Computed values

Q: What does r2SCAN meta-GGA give for yttrium-doped tetragonal Hf0.5Zr0.5O2 (space group P42/nmc) with Y on 6.25% of its cation sites and compensating vacancies on 1.56% of its O sites (epitaxially strained to the (001) plane of the polar phase at -2% biaxial strain, in its own lowest-energy orientation, single Hf15Zr15Y2O63 SQS) (remark: the same calculation in r2SCAN+rVV10 missed its lab check)?
A: The relative energy with respect to the ferroelectric Pca2_1 film is 16.4 meV per formula unit.